We ran r²SCAN with a full core hole on an O atom (neighbours Zn at 1.83 Å (which has 3 O), Zn at 1.96 Å (4 O), Zn at 2.02 Å (4 O), In at 2.40 Å (6 O); 2.82 Å from the defect) at an O vacancy (charge +2; the missing O was bonded to 1 Ga and 3 Zn; nearest metals Zn at 2.2 Å, Ga at 2.2 Å, Zn at 2.2 Å, Zn at 2.6 Å and Ga at 3.2 Å) in non-crystalline In–Ga–Zn oxide with [In]:[Ga]:[Zn] = 2:1:3 (spectrum broadened by 1 eV, photon energies calibrated using the experimental ZnO peak) (remark: such values missed their lab check; a learned potential made the glass; includes a lasting rearrangement of the glass) and found that its oxygen K-edge absorption peak energy (5th of 5 peaks) is 546.1 eV.